Relaxed structures from a DFT study of a Si vacancy near the interface of Si3N4 on Si(111)

They can include metastable forms and reference structures, such as a clean host or a free molecule. Learned potentials proposed many of the starting structures, and made any amorphous part.

A periodic cell (H50N166Si343, charge +1, net moment 1 μB), relaxed in HSE06:
559
Lattice="11.5491 13.3358 0 -11.5491 13.3358 0 -0.9832 0.6514 26.3475" pbc="T T T"
Si -4.11 19.839 0.449
Si 1.609 3.389 0.49
Si -4.111 6.502 0.456
Si -0.402 6.681 0.474
Si 1.614 16.728 0.485
Si -0.398 20.023 0.455
Si 3.613 6.921 0.569
Si 3.618 20.26 0.554
Si 1.784 23.519 0.649
Si -5.861 10.201 0.708
Si 1.782 10.181 0.663
Si 5.689 10.204 0.716
Si -0.322 13.65 0.72
Si 11.224 13.65 0.729
Si -6.263 16.936 0.7
Si 5.284 16.937 0.704
Si -8.058 13.524 0.768
Si 3.49 13.526 0.772
Si -2.225 10.234 0.93
Si -2.226 23.572 0.924
Si -2.202 3.385 0.997
Si -2.196 16.723 0.984
Si -4.059 13.517 1.14
Si 7.488 13.522 1.149
Si 1.646 5.686 1.188
Si 1.653 19.027 1.168
Si -0.229 22.336 1.249
Si -0.23 8.996 1.268
Si 7.48 8.85 1.389
Si -4.07 8.85 1.391
Si -7.863 9.1 1.446
Si 3.687 9.1 1.456
Si -9.973 12.398 1.488
Si -6.081 12.399 1.532
Si 1.576 12.399 1.492
Si 5.466 12.405 1.547
Si -6.099 19.099 1.52
Si 5.448 19.1 1.523
Si -2.217 5.665 1.6
Si -8.063 15.724 1.555
Si 3.488 15.724 1.566
Si -4.278 15.813 1.59
Si 7.264 15.815 1.607
Si -2.212 19.002 1.58
Si -0.222 2.414 1.716
Si -0.217 15.749 1.706
Si -2.111 12.424 1.792
Si 9.434 12.423 1.797
Si 1.682 19.036 3.644
Si 1.671 5.694 3.672
Si -0.221 9.019 3.726
Si -0.224 22.353 3.707
Si -4.099 8.988 3.794
Si 7.448 8.984 3.791
Si 3.637 9.058 3.817
Si 3.636 22.393 3.807
Si -2.194 5.724 3.94
Si -9.924 12.4 3.858
Si -6.069 12.405 3.866
Si 1.629 12.403 3.865
Si 5.482 12.415 3.887
Si -8.005 15.731 3.893
Si 3.554 15.732 3.912
Si -4.161 15.759 3.925
Si 7.384 15.763 3.945
Si -6.037 19.089 3.88
Si -2.191 19.055 3.915
Si 5.514 19.092 3.887
Si -0.25 2.39 4.025
Si -0.243 15.725 4.015
Si -2.121 12.396 4.073
Si 9.422 12.395 4.077
Si 1.698 7.907 4.544
Si 1.694 21.245 4.525
Si 3.572 4.62 4.627
Si -2.148 7.965 4.633
Si -7.981 11.276 4.6
Si -4.127 11.259 4.591
Si 3.57 11.277 4.612
Si 7.42 11.252 4.596
Si -0.215 17.979 4.62
Si 3.569 17.964 4.629
Si -2.147 21.289 4.612
Si -0.228 4.637 4.661
Si -6.024 7.964 4.675
Si 5.526 7.957 4.676
Si -0.215 11.217 4.691
Si -9.885 14.598 4.736
Si -6.075 14.623 4.652
Si -2.217 14.646 4.734
Si 1.668 14.601 4.744
Si 5.482 14.631 4.709
Si 9.326 14.646 4.745
Si -4.127 17.968 4.689
Si 7.42 17.971 4.715
Si -0.22 24.548 4.678
Si 1.697 7.909 6.942
Si -7.97 11.28 6.943
Si 1.691 21.252 6.92
Si -0.255 4.618 7.03
Si -6.037 7.966 7.028
Si -2.175 7.965 7.002
Si 5.514 7.954 7.03
Si -4.149 11.294 6.968
Si -0.24 11.283 7.033
Si 3.582 11.28 6.957
Si 7.401 11.281 6.97
Si -6.065 14.616 6.983
Si -7.96 17.929 7.016
Si 3.585 17.945 7.019
Si -4.107 17.953 7.026
Si -0.233 17.966 6.977
Si -2.174 21.279 6.977
Si -0.246 24.608 7.017
Si -4.11 4.628 7.058
Si -9.886 14.61 7.081
Si -2.221 14.632 7.08
Si 1.667 14.617 7.091
Si 5.5 14.631 7.059
Si 9.325 14.625 7.092
Si 1.685 10.147 7.725
Si -2.211 10.21 7.73
Si -0.235 20.17 7.749
Si -2.208 23.512 7.705
Si 1.681 23.484 7.707
Si -0.238 6.841 7.768
Si 3.614 6.794 7.809
Si -4.114 6.855 7.794
Si -6.059 10.201 7.793
Si 5.49 10.187 7.797
Si -11.826 13.515 7.833
Si -7.953 13.475 7.782
Si -4.177 13.525 7.831
Si -0.277 13.529 7.846
Si 3.597 13.476 7.801
Si -6.005 16.813 7.815
Si -2.165 16.862 7.798
Si -4.112 20.171 7.781
Si 3.601 20.154 7.798
Si -2.191 3.506 7.862
Si 1.66 3.509 7.854
Si 7.394 13.493 7.862
Si 1.65 16.857 7.85
Si 5.528 16.857 7.861
Si 1.69 10.158 10.049
Si -2.219 23.51 10.027
Si 1.675 23.517 10.028
Si -4.129 6.855 10.14
Si -0.246 6.865 10.114
Si -2.262 10.32 10.055
Si -7.988 13.446 10.117
Si 3.597 13.472 10.134
Si -2.154 16.88 10.137
Si -4.136 20.147 10.132
Si -0.22 20.172 10.099
Si -2.2 3.489 10.236
Si 1.671 3.517 10.232
Si 3.679 6.688 10.179
Si -6.055 10.222 10.155
Si 5.476 10.185 10.16
Si -11.842 13.55 10.202
Si -0.292 13.575 10.221
Si -4.356 13.771 10.197
Si -5.809 16.541 10.163
Si 1.629 16.873 10.232
Si 5.563 16.86 10.246
Si 3.628 20.138 10.167
Si 7.372 13.486 10.256
Si -0.302 9.149 10.718
Si -0.263 22.425 10.704
Si -7.995 9.046 10.828
Si 3.573 8.964 10.834
Si -4.109 9.101 10.837
Si -7.89 15.658 10.834
Si 3.6 15.706 10.834
Si -2.182 19.093 10.849
Si -4.125 22.39 10.829
Si -2.192 5.752 10.869
Si -9.908 12.386 10.869
Si 1.664 12.388 10.885
Si 9.34 12.364 10.879
Si -2.322 12.585 10.892
Si 1.682 5.76 11.01
Si 1.684 19.107 11.015
Si -0.273 2.44 11.112
Si -6.121 12.414 11.095
Si 5.443 12.364 11.11
Si -0.313 15.797 11.129
Si -5.896 18.861 11.08
Si 5.553 19.078 11.107
Si 7.443 15.689 11.161
Si -0.299 9.095 13.006
Si -0.274 22.44 12.992
Si 3.45 9.056 13.144
Si -7.909 15.663 13.144
Si 3.581 15.7 13.131
Si -4.162 22.432 13.145
Si 3.455 22.364 13.139
Si -2.2 5.803 13.189
Si -4.16 9.077 13.154
Si -2.228 12.393 13.22
Si 9.364 12.351 13.201
Si -9.894 12.459 13.204
Si 1.645 12.461 13.223
Si -2.137 19.185 13.174
Si 1.769 5.797 13.398
Si 1.767 19.145 13.406
Si -0.305 2.572 13.545
Si -6.194 12.261 13.529
Si 5.379 12.328 13.545
Si -6.009 19.093 13.535
Si 7.457 15.645 13.636
Si -0.348 15.922 13.579
Si 5.592 19.076 13.552
Si -2.192 8.042 13.879
Si -0.227 11.268 13.897
Si -2.179 21.429 13.872
Si -0.212 24.606 13.89
Si -6.126 8.095 13.995
Si 5.419 8.13 13.987
Si -4.129 11.239 14.017
Si 7.431 11.261 14.011
Si -9.887 14.71 14.023
Si 1.642 14.715 14.037
Si 1.516 8.059 14.073
H -4.126 16.699 14.1
Si -7.919 17.784 14.108
Si 3.642 17.824 14.092
Si 1.512 21.399 14.076
Si -0.261 5.03 14.205
Si -8.195 11.095 14.155
Si 3.373 11.129 14.178
Si -0.248 18.374 14.242
Si -3.919 4.653 14.337
Si 9.525 14.402 14.297
Si 5.303 14.558 14.339
Si -6.335 14.409 14.458
Si -1.99 14.372 14.451
Si -3.914 18.367 14.459
Si -4.177 15.301 14.92
H 7.61 11.049 15.478
H -3.957 11.057 15.491
N -1.873 8.213 15.596
N -6.17 8.717 15.61
N 5.386 8.702 15.617
N 0.156 11.191 15.631
N -1.878 21.565 15.591
N 0.14 24.567 15.624
N -9.647 14.802 15.739
N 1.947 14.803 15.741
N -8.021 17.175 15.706
N 3.533 17.221 15.692
N -0.551 5.863 15.816
N 1.036 8.412 15.796
N 3.004 10.442 15.815
N -8.558 10.458 15.805
H 7.104 15.466 15.799
N 1.025 21.778 15.792
N -1.601 13.525 15.934
N 9.834 13.582 15.854
N -0.541 19.215 15.85
N -3.457 4.792 16.028
H -2.178 9.104 15.971
H -2.21 22.439 15.987
N 4.776 14.572 16.068
N -3.45 18.248 16.103
H -5.412 8.382 16.198
H 6.165 8.39 16.19
N -6.88 14.46 16.167
Si -0.428 7.604 16.314
Si 1.337 10.081 16.324
Si 3.344 15.586 16.311
Si -0.429 20.973 16.319
Si 1.323 23.453 16.317
H -10.062 14.104 16.362
H 1.545 14.116 16.381
Si -8.259 15.551 16.355
Si -1.838 5.003 16.64
Si -7.247 9.591 16.62
Si 4.308 9.571 16.635
N -4.467 15.642 16.592
H -0.351 16.477 16.621
H -0.298 3.181 16.674
Si -0.524 12.339 16.713
Si -1.799 18.364 16.702
Si -0.594 25.736 16.663
N 7.163 15.569 16.809
N -1.309 16.715 16.847
N -1.27 3.388 16.86
Si -2.718 13.299 17.24
Si 8.756 13.367 17.199
N -4.463 13.044 17.258
N 7.037 13.007 17.269
Si -4.462 17.284 17.252
Si 7.111 17.265 17.26
Si -7.544 17.712 17.291
Si 4.035 17.73 17.282
Si -5.601 14.514 17.357
Si 5.941 14.483 17.378
H 3.241 7.623 17.52
H -3.362 7.902 17.535
N -5.935 17.933 17.505
N 5.64 17.941 17.503
H 3.245 20.979 17.504
H -3.339 21.153 17.548
H 3.531 12.411 17.599
H -8.026 12.474 17.584
H 1.992 5.441 17.685
N -6.322 10.595 17.662
N 5.231 10.56 17.689
N -1.832 11.867 17.717
N -10.907 13.058 17.729
H 2.011 18.776 17.671
N -1.888 25.247 17.664
N 3.672 8.5 17.797
N 0.696 13.032 17.755
N 3.67 21.858 17.786
N -8.32 16.212 17.919
N 3.267 16.214 17.892
N 2.936 5.532 18.04
N -0.704 8.153 18.045
N 0.997 10.39 18.026
Si -4.927 11.524 18.029
Si 6.622 11.501 18.044
N 2.95 18.871 18.037
N -0.705 21.5 18.046
N 0.993 23.745 18.016
N -1.986 5.817 18.15
H -11.255 13.885 18.208
H 0.354 13.874 18.208
N -1.928 19.13 18.23
Si -1.903 2.713 18.291
Si -1.907 16.04 18.298
Si -2.276 7.443 18.394
N -2.169 14.371 18.444
N 9.385 14.375 18.435
Si -2.249 20.76 18.435
N -3.701 10.371 18.538
N 7.86 10.354 18.53
N 3.24 12.136 18.529
N -8.33 12.169 18.502
N -3.372 3.612 18.64
N -3.405 16.912 18.617
Si -9.994 11.943 18.705
Si 1.582 11.909 18.734
H -1.517 5.372 18.93
Si 0.092 9.326 19.048
N -6.382 14.809 19.014
N 5.132 14.761 19.015
H -1.443 18.694 19.005
Si 0.094 22.685 19.038
Si -2.303 24.552 19.14
H 0.142 3.522 19.164
Si 4.473 11.142 19.196
Si -7.091 11.175 19.165
Si -2.301 11.189 19.178
H 0.155 16.835 19.158
Si -7.108 8.392 19.296
Si 4.448 8.376 19.307
N -0.597 2.889 19.437
N -5.419 8.115 19.372
N -0.607 16.232 19.434
N -5.409 21.445 19.375
N -5.659 12.095 19.459
N 5.902 12.059 19.491
H -4.217 14.399 19.537
H 7.329 14.412 19.541
Si -7.779 15.901 19.469
Si 3.773 15.897 19.454
Si -4.207 9.255 19.677
Si 3.087 18.919 19.746
Si -4.197 22.588 19.682
Si 3.082 5.577 19.752
Si 8.688 14.002 19.944
H 1.684 14.99 19.934
H -9.902 15.101 19.927
N -3.074 7.781 19.991
N -1.202 10.129 20.027
Si -2.864 13.994 19.96
N -3.063 21.118 20.01
N -1.197 23.497 20.004
N 3.71 20.472 20.143
Si -3.756 4.174 20.175
N 3.715 7.122 20.153
Si -5.95 13.605 20.162
Si 5.586 13.577 20.172
Si -3.761 17.502 20.164
N -4.937 5.414 20.293
N -7.412 9.83 20.253
N 4.137 9.803 20.278
N -2.948 12.321 20.333
N 8.596 12.327 20.314
N -7.476 17.502 20.274
N 4.07 17.501 20.273
N -4.934 18.749 20.283
N 1.191 22.344 20.347
N 1.193 8.992 20.359
N -10.038 11.971 20.438
N 1.536 6.102 20.543
Si -4.717 7.014 20.472
N 1.517 11.948 20.461
N -9.095 15.316 20.505
N 2.461 15.319 20.499
N 1.534 19.448 20.531
Si -4.71 20.348 20.478
Si 2.212 7.682 20.839
H -2.469 7.884 20.81
Si 2.206 21.031 20.826
H -2.471 21.232 20.839
N -2.262 4.522 20.935
N -2.269 17.853 20.921
Si -1.175 3.154 21.01
Si -1.173 16.492 21.015
N -4.34 9.933 21.215
N 7.209 9.932 21.217
N -2.38 15.153 21.152
N 9.17 15.15 21.154
N -4.774 16.573 21.227
N 6.775 16.572 21.23
Si 5.513 17.75 21.226
Si -6.035 17.753 21.225
N 4.38 12.94 21.268
N -7.167 12.971 21.251
Si 1.37 10.47 21.388
Si 1.369 23.829 21.367
Si -8.772 12.521 21.606
Si 2.779 12.497 21.632
N -4.967 13.994 21.566
N 6.573 13.988 21.567
Si -3.799 11.537 21.727
Si 7.746 11.545 21.712
N 0.335 3.909 21.788
Si -1.33 10.08 21.803
N 0.336 17.255 21.778
Si -1.328 23.442 21.782
Si 0.668 5.568 21.91
Si 0.669 18.913 21.897
Si 3.776 9.638 22.044
Si -7.776 9.656 22.022
Si -3.935 15.302 21.975
Si 7.613 15.296 21.973
N -5.013 7.351 22.145
N -5.011 20.687 22.146
Si -9.467 15.297 22.215
Si 2.095 15.293 22.21
N -8.798 10.945 22.324
N 2.728 8.255 22.385
N 2.749 10.924 22.351
N 2.727 21.607 22.37
Si -2.114 5.034 22.526
N -0.833 6.2 22.532
Si -4.942 8.973 22.544
N 0.155 10.419 22.532
Si -2.115 18.374 22.512
N -0.837 19.544 22.513
Si -4.937 22.31 22.548
N 0.157 23.776 22.515
N -2.42 11.153 22.613
Si -6.053 13.142 22.563
Si 5.497 13.134 22.573
N -2.421 24.504 22.598
N -1.931 22.037 22.75
N -1.937 8.685 22.772
N -9.11 13.678 22.766
N 2.438 13.674 22.771
N -6.348 18.32 22.871
N 5.199 18.319 22.874
N -5.014 11.892 23
N 6.54 11.887 23.005
H 2.606 5.477 23.116
N 5.089 9.545 23.07
N -6.466 9.554 23.053
H 2.605 18.82 23.108
N -10.94 15.255 23.192
N 0.617 15.263 23.182
N -3.482 5.511 23.326
N 1.688 5.88 23.288
N -8.208 16.03 23.255
N 3.347 16.027 23.253
N -3.481 18.845 23.317
N 1.688 19.226 23.277
N -1.598 3.604 23.397
Si -5.081 6.11 23.392
N -1.592 16.939 23.377
Si -5.079 19.445 23.391
Si 0.1 3.521 23.489
Si 0.108 16.864 23.48
Si -1.06 20.813 23.645
Si -1.063 7.465 23.665
N -3.73 15.243 23.669
N 7.815 15.239 23.669
Si 1.973 7.536 23.782
Si -2.643 9.91 23.802
Si 1.977 20.884 23.767
Si -2.636 23.259 23.785
N -6.577 13.908 24.007
N 4.972 13.904 24.015
Si -8.242 14.413 24.028
Si 3.309 14.412 24.032
Si -7.144 17.187 24.005
Si 4.406 17.187 24.007
N 0.427 8.197 24.147
N -4.264 9.532 24.079
Si -5.602 10.654 24.063
Si 5.955 10.652 24.072
N 0.429 21.546 24.127
N -4.252 22.869 24.078
Si 0.19 9.931 24.191
Si 0.194 23.281 24.172
Si -2.42 2.667 24.588
Si -5.183 14.86 24.56
Si 6.364 14.862 24.564
Si -2.412 16.006 24.578
N -1.378 10.151 24.922
Si -10.954 15.049 24.9
Si 0.599 15.054 24.892
N -5.938 16.318 24.879
N 5.607 16.317 24.885
N -1.373 23.501 24.905
Si -3.188 5.699 25.008
H 3.9 7.978 24.97
H -9.522 11.193 24.962
H 2.022 11.184 24.973
Si -3.18 19.039 24.998
H 3.901 21.331 24.954
N -1.861 6.867 25.143
N -1.857 20.212 25.123
N 0.632 3.49 25.16
N -4.807 6.45 25.156
N 2.964 7.646 25.176
H -6.597 12.248 25.215
H 4.959 12.249 25.22
N 0.635 16.831 25.152
H -5.255 16.992 25.218
H 6.291 16.99 25.227
N -4.802 19.785 25.15
N 2.969 20.989 25.162
N 1.129 10.821 25.278
H -1.416 11.078 25.323
N -1.185 14.81 25.343
H -8.16 18.908 25.318
H 3.388 18.908 25.318
N 1.135 24.164 25.264
H -1.412 24.429 25.306
N -1.191 1.472 25.352
N -6.483 11.247 25.374
N 5.073 11.249 25.382
N -9.381 14.329 25.381
N 2.167 14.334 25.383
N -7.658 18.032 25.39
N 3.885 18.029 25.393
N -3.002 4.034 25.597
H -3.879 13.315 25.602
H 7.668 13.322 25.612
N -2.987 17.374 25.585
H -3.399 11.265 25.838
H 8.147 11.273 25.834
N -4.471 14.093 25.859
N 7.077 14.102 25.868
